First-principles data

Compound  System  Theory  Remark  ¹⁷O quadrupole coupling constant (C_Q) [MHz]
amorphous InGaZnO4 of low density (5.24 g/cm³)  O atom (bonded to 1 In, 1 Ga and 1 Zn at 1.84 to 2.07 Å), defect-free, quenched sample 8  r2SCAN with semicore states  such values missed their lab check; a learned potential made the glass  4.69